First-principles data

Within rev-vdW-DF2//r2SCAN+rVV10, the reaction Al* + Ga(CH3)3(g) → [1 Ga in Al's place]* + Al(CH3)3(g) at a top Al atom (originally bonded to 3 O) on bare α-Al2O3(0001) (1.37 nm² cell) (remark: not checked against measurements) is found to have an energy of reaction for the conversion of 2.25 eV.

Within ωB97M-V//r2SCAN+rVV10, the reaction Hf* + TaCl5(g) → [1 Ta in Hf's place, with 1 Cl adsorbed]* + HfCl4(g) at a top Hf atom (originally bonded to 5 O) on bare amorphous HfO2 (1.19 nm² cell) (remark: not checked against measurements; one patch of a glass that a learned potential made) is found to have an energy of reaction for the conversion of -1.29 eV.

The reaction Y* + HfCl4(g) → [1 Hf in Y's place, with 1 Cl adsorbed]* + YCl3(g) at a top Y atom (originally bonded to 5 O) on adsorbate-free Y$_{2}$O$_{3}$(111) (bixbyite) (1.94 nm² cell) was studied in rev-vdW-DF2//r2SCAN+rVV10 (remark: not checked against measurements), where its energy of reaction for the conversion equals -1.72 eV.

Within ωB97M-V//r2SCAN+rVV10, the reaction Ti* + WCl6(g) → [1 W in Ti's place, with 2 Cl adsorbed]* + TiCl4(g) at a top Ti atom (originally bonded to 5 O) on bare (110) surface of rutile TiO$_{2}$ (1.15 nm² cell) (remark: not checked against measurements; sensitive to the slab's thickness) is found to have an energy of reaction for the conversion of -1.56 eV.